crystal, space group, system, functional, remark, defect formation energy at mid-gap [eV]
Li2CaGeO4, I-42m, "N_O, at the defect's most favorable μ limit", r2SCAN with HSE06 band edges, -, 2.59
spinel Ge3N4, -, "H_i, assuming phase equilibrium with the bulk decomposition products", r2SCAN with HSE06 band edges, -, 1.91
AgCu3O2, R-3m, "Zn_Cu, at the defect's most favorable μ limit", r2SCAN with HSE06 band edges, further charges may be stable, 1.54
NaLaGa4S8, Fddd, "Ga_La, 8b position, fractional coordinates 0.12, 0.12, 0.62, optimal growth conditions for forming the defect", r2SCAN with HSE06 band edges, further charges may be stable, 2.40
SrCa8As6, R-3, "La_Sr, at the defect's most favorable μ limit", r2SCAN+rVV10 with HSE06 band edges, further charges may be stable, 0.26
Pb3SnTe4, P4/mmm, "V_Te, Wyckoff position 1d (0.5, 0.5, 0.5), growth conditions most favorable for the defect", r2SCAN+rVV10 with HSE06 band edges, further charges may be stable, 1.70
C2H10As2N2O4, C2/c, "S_O, at (0.2, 0.1, 0.2), Wyckoff 8f, μ_i from equilibrium with the crystal's decomposition phases", r2SCAN+rVV10 with HSE06 band edges, further charges may be stable, 0.34
monoclinic GeP, C2/m, "S_P, Wyckoff 4i, x = 0.04, y = 0, z = 0.33, growth conditions giving the defect its lowest formation energy", r2SCAN+rVV10 with HSE06 band edges, further charges may be stable, 0.95
C12H12CaN2O8, P21/c, "V_C, defect on 4e at 0.28, 0.58, 0.06, at the chemical potentials of the phases the host would decompose to", r2SCAN+rVV10 with HSE06 band edges, -, 2.23
AgHg2GaS4, I-42m, "Nd_Hg, at the defect's most favorable μ limit", r2SCAN with HSE06 band edges, -, 0.63
ThNI, P4/nmm, "N_i, at the defect's most favorable μ limit", r2SCAN+rVV10 with HSE06 band edges, -, 3.51
NaSmSe2, R-3m, "Tb_Na, at the defect's most favorable μ limit", r2SCAN+rVV10 with HSE06 band edges, further charges may be stable, -1.44